Within MACE-MPA-0 (machine-learned potential), N₅Nb₄Zr [R-3m, No. 166] is found to have a formation energy of -1.1 eV per atom.
IrNiSi₂ [P2₁, No. 4] (at 12 GPa) was studied in PBEsol, where its mean atomic volume equals 12 A^3/atom.
AuGe₂Sc₂Zn [Pmm2, No. 25] was studied in MACE-MPA-0 (machine-learned potential), where its Hill-averaged shear modulus GH equals 41.64 GPa, its E_Hill equals 107.8 GPa, its Poisson's ratio from the Hill-averaged bulk and shear moduli equals 0.294, its vL (polycrystal) equals 4.365 km s⁻¹, its speed of sound (shear waves, polycrystal) equals 2.358 km s⁻¹ and its Debye temperature from elastic constants equals 296.9 K.
Within r²SCAN, AlN₃Ti₂ [P-3m1, No. 164] (at 8 GPa) is found to have a density of states within about 0.2 eV of the Fermi energy of 0.248 states/eV per atom.
Within AM05, CoGe₄NiPd₂ [Pm, No. 6] is found to have a density of states within about 0.2 eV of the Fermi energy of 0.311 states/eV per atom.
Within PBEsol, NiAs-type TiTe [P63/mmc] is found to have a density of states within about 0.2 eV of the Fermi energy of 0.623 states/eV per atom.
Within PBE, a sheet of HfPt3Se8 (+1.6% biaxial strain in its plane) is found to have an elastic strain energy of 4.921 meV/atom and an average in-plane stress σ2D (+ tensile, − compressive) of 1.210 N/m.
tsumoite (bismuth monotelluride) (-1.2% biaxial strain in the (0001) plane) was studied in PBE+D3(BJ), where its elastic strain energy equals 1.943 meV/atom and its average in-plane stress (tensile positive) equals -0.782 GPa.
Within PBEsol, Pb₂ZrTiO₆ (PZT 50/50) [Fm-3m, No. 225] is found to have a mean atomic volume of 13 A^3/atom.
Within PBE+D3(BJ), Se [P3121] (-1% uniaxial strain along [0001]) is found to have a lowest ω_opt(Γ) (< 0 if imaginary) of 128.2 cm-1.
Within MACE-MPA-0 (machine-learned potential), Se₅Sr₂TeZr₂ [Amm2, No. 38] is found to have a lowest ω_opt(Γ) (< 0 if imaginary) of -32.75 cm-1.
Hf₂O₈SiW [P3m1, No. 156] was studied in LAK, where its density of states within about 0.4 eV of the Fermi energy equals 0.399 states/eV per atom.
A two-dimensional (2D) nanosheet of BiFSrTe₂ was studied in PBEsol (remark: doubtful), where its direction-averaged hole mass mh (harmonic mean) equals 0.117 m₀.
Within PBEsol, C40 tantalum digermanide is found to have a lattice constant a of 4.944 Å, a unit-cell parameter c of 6.738 Å, a mass density of 11.39 g/cm^3, an average nearest-neighbour interatomic distance of 2.655 Å, a distance from tantalum to the closest atom in its first coordination shell of 2.667 Å and a longest Ta bond length in the first coordination shell of 2.876 Å. In the lab, it shows a = 4.948 Å (CrSi2 type) and a density of 11.28 g/cm³ (CrSi2 type, pycnometric).
BaI₂ (barium iodide) [Pnma, No. 62] was studied in HSE06@PBE, where its theoretical smallest direct gap equals 4.112 eV.
Within EAM (force field), FeSi-type AlPt (at 12 GPa) is found to have a mean atomic volume of 14 A^3/atom.